Computed values

PBEsol run on TiAg2Al4 (R-3m) finished: volume = 16.8 Å³ per atom
MACE-MPA-0 (machine-learned potential) run on rhombohedral C₃HfTa₂V (R3m, #160) (remark: without LO-TO splitting) finished: highest zone-center phonon = 665 cm⁻¹
rev-vdW-DF2 run on rhombohedral Bi₂S₄Sr (R3̄m, #166) finished: elastic constant C33 = 41.93 GPa, elastic constant C44 = 24.38 GPa, Poisson's ratio (Hill average) = 0.242
r2SCAN run on orthorhombic CaI₂ (Pnma, #62) finished: bulk modulus = 13 GPa
LDA run on tetragonal In₅MgZr₄ (P4/mmm, #123) (remark: doubtful: it includes the strain energy of another functional's geometry) finished: formation energy = -0.34 eV per atom
PET-OMat-S (machine-learned potential) run on tetragonal Au₂CoNi₂ (I4mm, #107) finished: formation energy = 0.12 eV per atom
r2SCAN+rVV10 run on cubic AlCoPtTi (F4̄3m, #216), under uniaxial strain of +2.4% in the [001] direction finished: calculated band gap = 0.00 eV
OFR2 run on monoclinic NiP₃Sn₂ (Cm, #8) finished: density of states within about 0.4 eV of the Fermi level = 0.292 states/eV per atom
PBEsol run on orthorhombic Al₄NbPt₂W₂ (C222, #21) (remark: without LO-TO splitting) finished: highest zone-center phonon = 372 cm⁻¹
r2SCAN+D3(BJ) run on monoclinic Ga₅InSe₃Te₃ (Cm, #8), biaxial ε∥ = +0.5%, (001) plane finished: hole mass (harmonic mean over directions) = 0.432 m_e, energy relative to the unstrained cell = 0.213 meV/atom, mean in-plane stress, positive in tension = 0.338 GPa
r2SCAN-L run on trigonal Se₁₀W₄Zr (P3̄m1, #164), same cell size and shape as ZrTi₄Se₁₀ finished: density of states within about 0.4 eV of the Fermi level = 0.489 states/eV per atom
r2SCAN run on FeCo (Pnma) finished: formation energy = 0.01 eV per atom
PBEsol run on RuCo3GeSi3 (R3), -1% biaxial strain in the (0001) plane finished: lattice constant a = 6.289 Å, lattice constant c = 7.997 Å, density = 7.907 g/cm³, mean distance to the nearest neighbour = 2.322 Å, shortest distance from Co to its first shell of neighbours = 2.311 Å, longest distance from Co to its first shell of neighbours = 2.851 Å
HSE06 run on LiAgCrO4 (I-4), +1.2% uniaxial strain along [001] finished: calculated smallest direct gap = 3.309 eV, median energy of the optical transitions = 7.593 eV, energy relative to the unstrained cell = 0.161 meV/atom, uniaxial stress, positive in tension = 0.300 GPa
MACE-MPA-0 (machine-learned potential) run on tetragonal Ca₂LuP₃Pd₇ (I4̄m2, #119) finished: volume = 17.8 Å³ per atom
r2SCAN run on monoclinic GaIn₃S₄Te₂ (Cm, #8), external pressure of 4.5 GPa finished: lattice constant a = 12.95 Å, lattice constant b = 3.896 Å, lattice constant c = 11.20 Å, density = 5.134 g/cm³, mean distance to the nearest neighbour = 2.436 Å, shortest distance from Te to its first shell of neighbours = 2.581 Å